Simulation summary

rev-vdW-DF2 gives AlH2I on the Al/Cu-terminated (101) facet of the θ phase of CuAl2 a zero-point energy change on adsorption of 0.05 eV, a net Bader charge on the adsorbate of -0.47 e, a work function change on adsorption (one adsorbate per 1.41 nm²) of 0.35 eV and a highest harmonic wavenumber of the adsorbate of 1452 cm-1.